{"formula": "single Mn adatom at an A step (with a square microfacet) of Pt(111)", "xc": "transition-state theory on RPBE with PBEsol's prefactor", "remark": "the same calculation in r2SCAN+rVV10 missed its lab check on barriers; only a scale, as the barrier is under 3 kT", "rate constant k(400 °C) per path for terrace hops [s⁻¹]": 1.9e+11}
{"formula": "a single Al adatom at a B step (with a triangular microfacet) of Ru(0001)", "xc": "transition-state theory on PBEsol", "remark": "the same calculation in r2SCAN+rVV10 missed its lab check on barriers", "rate constant k(25 °C) per path for terrace hops [s⁻¹]": 1.6e+09, "rate constant k(100 °C) per path for terrace hops [s⁻¹]": 7.6e+09, "rate constant k(250 °C) per path for terrace hops [s⁻¹]": 4.5e+10, "rate constant k(400 °C) per path for terrace hops [s⁻¹]": 1.2e+11}